Calculated properties

Within ωB97X-D3(BJ), the gas-phase reaction Si(CH3)2(N(CH3)2)2 + cyclo[NHSiH2NHSiH2] → Si(CH3)2(N(CH3)2)(NHSiH2NHSiH2N(CH3)2) (second reactant: a molecular model of a silazane ring of two Si; surface modeled: silicon nitride) is found to have a Si···N separation in the product after cleavage of this bond of 5.22 Å, a Mayer bond order of the broken Si-N bond in the product of 0.00, a Si-N distance (shorter new bond in the product) of 1.71 Å, a Si-N Mayer bond order (shorter new bond in the product) of 1.17, a Si-N distance (longer new bond in the product) of 1.73 Å and a Si-N Mayer bond order (longer new bond in the product) of 1.10.

the gas-phase reaction [Pb(OtBu)2]2 → 2 Pb(OtBu)2 was studied in ωB97M-V//PBE0-D3(BJ) (remark: not checked against measurements), where its enthalpy of dissociation at 298 K equals 186.7 kJ mol⁻¹, its ΔrG (298 K, 1 bar) equals 123 kJ mol⁻¹, its ΔrG (500 K, 1 bar) equals 77 kJ mol⁻¹ and its ΔrG (700 K, 1 bar) equals 33 kJ mol⁻¹.

Within LAK on r2SCAN geometries, an In atom (bonded to 6 O at 2.07 to 2.65 Å) in amorphous InGaZnO4 of low density (5.24 g/cm³) (defect-free, quenched sample 6) (remark: such values missed their lab check, which had only other elements; a learned potential made the glass) is found to have a ¹¹⁵In C_Q of 294 MHz.

Within r2SCAN + Landauer transport, a Σ5 (001) twist bicrystal of bcc Mo with Si at the interface (substituted for Mo, areal solute concentration 1.01 atoms/nm²) (remark: this method missed its lab check on pure metals' clean boundaries; may not be converged) is found to have an additional specific resistance due to the solute of 0.020 fΩ m², a resistance-area product of 1.14 fΩ m², an average reflection probability R of 58.4 % and a specific Landauer conductance (per unit area) of 0.5137 ×10¹⁵ S/m².

The reaction Si-N + H2O → Si-OH + H-N of one molecule with one Si-N bond in SiOCN (amorphous, 11 at% H, model formula Si40O40N18C10H14) (one typical scissile bond of 1.73 Å, first coordination shell of the attacked Si: 2 O, 1 N, 1 C, of the leaving N: 3 Si at 116° and 118° from the bond) was studied in r2SCAN+rVV10 (remark: the glass is a bond-switching model), where its zero-point correction ΔE_ZPE for the intact molecule adjacent to the bond before reaction (vs. isolated molecule and pristine glass) equals 0.07 eV.

Within RPBE on r2SCAN geometries, substitutional Mn on the Mo site (Mn_Mo) in Mo2N (I41/amd) (remark: not checked against measurements; the host's order may not be its lowest; the perfect host can distort, which makes this less sure; the ideal crystal is unstable in this method; may not be converged with the cell's size) is found to have a Mn impurity formation energy, referenced to bulk Mn and bulk Mo of -0.30 eV.

Within PBE0-D3(BJ)//ωB97X-D3(BJ), the gas-phase EI fragmentation pathway Si(SiH3)F + e⁻ → Si(SiH3) + F⁺ + 2e⁻ (remark: not checked against measurements) is found to have a thermochemical threshold at 0 K of 23.20 eV.

Within rev-vdW-DF2, the reaction SiH3F* → SiH3* + F* on Rh(111) (remark: this method missed its lab check; it probably has a faster way to split; only an estimate, as no saddle converged; a reactant or product has no intact minimum) is found to have an ETS relative to the gas-phase reactant of -0.17 eV.

The reaction MoOCl3* + H2 → MoHCl3(OH)* (with further changes of bonds) on a-HfO2 (6.7 OH/nm²) after dissociative adsorption of MoOCl4 into MoOCl3* and Cl* (simulation cell cross-section 1.19 nm²) was studied in ωB97M-V//r2SCAN+rVV10 (remark: not checked against measurements; one patch of a glass that a learned potential made; other bonds change too; the precursor's own reaction is doubtful; the reference surface relaxed to a lower form), where its ETS − EIS, with the adsorbed state as initial state (IS) equals 2.06 eV, its TS energy relative to separated reactants equals 2.03 eV and its reaction energy with the products still adsorbed and the surface annealed, referenced to the separated reactants equals -0.09 eV.

gaseous NbFCl2⁻ (quartet, anion of: dichlorofluoroniobium) was studied in ωB97X-D3(BJ), where its zero point energy (ZPE) equals 0.092 eV.

Within transition-state theory on rev-vdW-DF2//r2SCAN+rVV10, the reaction MoCl5 → MoCl4* + Cl* on amorphous SiO2 with 4.1 F per nm² (1.45 nm² cell, gas at 10 Pa) (remark: this method missed its lab check on sticking probabilities; one patch of a glass that a learned potential made; the slab has a lower form; with estimated vibrations) is found to have a lg(k/s⁻¹) for the reaction starting from the adsorbed state, 250 °C of -12.9.

An O atom (bonded to 3 In and 1 Ga; 3.60 Å from the defect) at interstitial H (charge +1; as a hydroxyl; nearest metals Zn at 2.5 Å, Ga at 2.5 Å, In at 2.6 Å, Ga at 2.7 Å and In at 2.8 Å) in a-In–Ga–Zn–O with cation ratio In:Ga:Zn = 2:1:1 was studied in r²SCAN (remark: such values missed their lab check; a learned potential made the glass), where its C_Q(¹⁷O) equals -2.58 MHz and its quadrupole asymmetry parameter η equals 0.66.

A surface O atom (bonded to H and Si; level with the surface's top heavy atom; one of 4 alike) of OH/H-terminated Si(100)-(2×1) (one of each per dimer, all OH on the same side of the dimer row) was studied in r2SCAN+rVV10, where its bonded O–H distance equals 0.96 Å and its bonded O–Si distance equals 1.67 Å.

A neutral As atom on P's site in H-covered InP(001)-2×2 (one H atom per surface dimer, 1.39 nm² supercell) was studied in r2SCAN+rVV10 (remark: this method missed its lab check), where its segregation energy from the ninth atomic layer to the top atomic layer (a covered site) (negative if favourable) equals 0.22 eV, its segregation energy from the ninth atomic layer to the top atomic layer (a threefold site next to one anion) (negative if favourable) equals -0.18 eV, its segregation energy from the ninth atomic layer to the third atomic layer (negative if favourable) equals -0.15 eV, its segregation energy from the ninth atomic layer to the fifth atomic layer (negative if favourable) equals -0.01 eV and its segregation energy from the ninth atomic layer to the seventh atomic layer (negative if favourable) equals -0.03 eV.

the reaction of adsorbed hfac with adsorbed H2O2 to give adsorbed Hhfac and adsorbed OOH on Ir(111) (Hhfac: hexafluoroacetylacetone (enol), hfac: hexafluoroacetylacetonate) was studied in r2SCAN+rVV10//rev-vdW-DF2 (remark: not checked against measurements), where its ΔrE for separately adsorbed species equals -0.03 eV.

a (101) twin boundary containing interstitial B atoms in TiSi2 (Strukturbericht C54) (2.49 at./nm² of solute, a < b < c) was studied in LAK + Landauer transport (remark: the same calculation in r2SCAN missed its lab check on pure metals' clean boundaries; the solute hardly binds there; the solute's site lies off the boundary plane; may not be converged), where its additional specific resistance due to the solute equals 0.65 fΩ m², its resistance-area product equals 1.62 fΩ m², its average reflection probability R equals 51.1 % and its specific Landauer conductance (per unit area) equals 0.3164 ×10¹⁵ S/m².

electron-impact dissociative attachment of GeHBr gas forming GeH and Br⁻ was studied in PBE0-D3(BJ)//ωB97X-D3(BJ) (remark: not checked against measurements), where its thermochemical threshold at 0 K equals 0.24 eV.

crystalline germanium (Fd-3m) with 6.8×10²⁰ cm⁻³ of silicon impurities occupying 1.56% of the lattice sites (neutral dopants in a periodic supercell, undoped r2SCAN lattice parameters, without SOC, CBM taken at L) was studied in TASK on r2SCAN geometries (remark: not checked against measurements), where its VBM shift upon doping, with host-core alignment equals -0.010 eV, its remaining spectral weight at the top of the valence band equals 100 %, its proportion of the VBM wavefunction residing on Si equals 0.9 %, its CBM energy of the doped crystal relative to the pristine CBM, after alignment at the host cores equals 0.003 eV, its CBM spectral weight equals 99 % and its Si share of the CB edge equals 1.4 %.

the metathesis reaction Zn(CH3)2 + AlCl3 → Zn(CH3)Cl + Al(CH3)Cl2 in the gas phase was studied in ωB97X-D3(BJ), where its length of the reacting Zn–C bond in the first reactant equals 1.94 Å, its Mayer's bond order for the reacting zinc-carbon bond in the first-listed reactant equals 1.01, its Hirshfeld charge of Zn in the first reactant equals 0.48 e, its length of the reacting Al–Cl bond in the second reactant equals 2.07 Å, its MBO of the reacting Al–Cl bond in reactant 2 equals 1.27 and its aluminum partial charge in reactant 2 (Hirshfeld scheme) equals 0.54 e.

Within transition-state theory on r2SCAN+rVV10, the reaction TiCl4 → TiCl3* + Cl* at a full inhibitor layer of butanethiol (bound by BuSH → C4H9S* + ½ H2; 5.7 per nm²), less one molecule per cell, on bare Ru(0001) surface (surface cell area 1.57 nm², p = 10 Pa) (remark: not checked against measurements; each molecule is taken to wait as the bound ion; from a constrained structure, not a true saddle; the adsorbed precursor is ionized, so this holds only at about one per cell; the inhibitors move aside, over an unknown barrier; the product can fall back, so it assumes a further step that takes 1 s; the top may be a constrained point on the way into the layer; with estimated vibrations) is found to have a log10 of the net rate per site in s⁻¹ at 150 °C, ignoring competing reactions of -2.1, a log10 of the net rate per site in s⁻¹ at 250 °C, ignoring competing reactions of -4.0 and a log10 of the net rate per site in s⁻¹ at 350 °C, ignoring competing reactions of -5.4.

Within r2SCAN on PBEsol geometries, Hf2Si as a non-crystalline solid (rapidly cooled from the liquid state) (remark: not fully relaxed; a learned potential made the glass) is found to have an approximate relative weight of Hf states in the projected DOS at EF of 95 % and an approximate relative weight of Si states in the projected DOS at EF of 5 %.

A Si atom (bonded to 1 H at 1.47 Å and 3 N at 1.69 to 1.74 Å; 5.1 Å into the amorphous Si3N4 from the interface at the N face (000-1) of Al0.25Ga0.75N) in a stack of Si3N4 on polar Al0.25Ga0.75N surfaces was studied in HSE06 ΔSCF (remark: atoms' shifts narrowly missed their lab check; one small model of the interface; the frozen core made Si's shifts 12% too large in test molecules), where its Si 2p chemical shift from the average binding energy in the bulk-like region of the amorphous Si3N4 equals -0.69 eV.

Within RPBE, diffusion of the Ni vacancy along the Σ7 (321)[-111] symmetric tilt grain boundary in CsCl-type NiAl (remark: not checked against measurements) is found to have a segregation energy relative to the same defect in bulk NiAl (negative = favourable) of -0.04 eV.

the EI fragmentation of gaseous Y(OH) to Y⁺ (Y(OH) + e⁻ → Y⁺ + OH + 2e⁻) was studied in r2SCAN-D4//ωB97X-D3(BJ) (remark: not checked against measurements; a ground state's spin is unsure), where its thermochemical threshold at 0 K equals 11.44 eV.